When CaCu4P2 (space group R-3m, No. 166) (+1% (0001) biaxial strain) is calculated with PET-OMAD-S (machine-learned potential), the cell volume per atom is 14 A^3/atom.
When Ba2N2F (space group C2/c, No. 15) (-2% (001) biaxial strain) is calculated with DFT-PBEsol, the cell volume per atom is 19 A^3/atom.
When Cs2SrZn2Se3S (space group Cm, No. 8) is calculated with DFT-PBEsol, the cell volume per atom is 29 A^3/atom.
When LiNbRhIn (space group F-43m, No. 216) is calculated with PET-MAD-S 1.6+D3(BJ) (machine-learned potential), the cell volume per atom is 15 A^3/atom.